Simulation summary

compound & symmetry & system & functional & near-Fermi-level density of states (DOS, window half-width ≈ 0.4 eV) [states/eV per atom] \\
\hline
tetragonal BaTa$_{5}$O$_{8}$ & P4/m, #83 & neutral nitrogen at an interstitial site (N$_{\mathrm{i}}$), 28-atom simulation cell & HISS & 0.156 \\